SiOCH model surface of methylated a-SiO2 (2.8 Si-CH3/nm², 1.4 OH/nm²), bis(acetylacetonato)dicarbonylruthenium adsorbed on a full inhibitor layer of bis(dimethylamino)dimethylsilane (bound by SiMe2(NMe2)2 + H* → SiC4H12N* + C2H7N; 0.7 per nm²), cell footprint 1.45 nm² | transition-state theory on rev-vdW-DF2//r2SCAN+rVV10 (remark: not checked against measurements; one patch of a glass that a learned potential made; the slab may have a lower form; with estimated vibrations) | Arrhenius activation energy of molecular desorption at 250 °C 0.61 eV | decadic logarithm of the molecular desorption rate constant in s⁻¹ at 150 °C 11.4 | decadic logarithm of the molecular desorption rate constant in s⁻¹ at 250 °C 12.8